Simulation summary

[DFT (PBEsol)] elemental ruthenium [P63/mmc], Nb_Ru at a basal <a>-type edge dislocation, Burgers vector b = 1/3⟨11-20⟩, dislocation line ∥ ⟨1-100⟩, glide plane (0001), defect spacing along the line 9.3 Å: Nb nearest-neighbour distance in bulk = 2.66 Å, Löwdin charge of Nb in the bulk = 0.15 e
[HSE06-D3(BJ)//r2SCAN+rVV10] a-SiO2 with a free-OH surface coverage of 1.4 groups/nm², etch step (*O)2SiF2 + HF(g) → (*O)SiF3 + *OH (HF breaking the Si-O back bond; once the site has reacted with 1 HF), central Si with r(Si–F) = 1.58, 1.58 Å and r(Si–O) = 1.59, 1.60 Å before reaction, scissile bond 1.60 Å, A_cell = 1.45 nm² (remark: r2SCAN+rVV10 missed its lab check on barriers; one patch of a glass that a learned potential made; one site of one small amorphous model; the surface is metastable, as it has a lower form): forward barrier from the adsorbed state = 0.99 eV, TS energy relative to isolated reactants = 0.58 eV, reverse activation energy = 0.91 eV
[r2SCAN + T-matrix and Boltzmann transport] monoclinic hafnium(IV) oxide, hafnium-site aluminum, charge state -1, free-carrier scattering neglected, defect concentration 1 × 10²⁰ cm⁻³, T = 300 K, RTA (remark: this method missed its lab check on dopants that give free carriers; the defect's scattering is probably a little low; the host's anharmonic force constants fit less well than usual): phonon frequency f_50 at 50% of the accumulated κ_ph = 2.1 THz, phonon mean free path (MFP) at which cumulative κ reaches 50% of the total = 41 nm
[rev-vdW-DF2 on r2SCAN+rVV10 geometries] P-doped amorphous SiO2 (PSG) with eight Si atoms for every P atom (simulation cell Si32P4O74), reaction Si-O + H2O → Si-OH + H-O of one molecule with one Si-O bond, at one 1.65 Å bond selected for low product energy, attacked Si coordinated by 4 O, leaving O by 1 P and 1 Si, Si–O–P angle 130° (remark: not checked against measurements; the glass is a bond-switching model): energy of the molecular precursor state relative to the gas-phase molecule plus the empty glass = -0.21 eV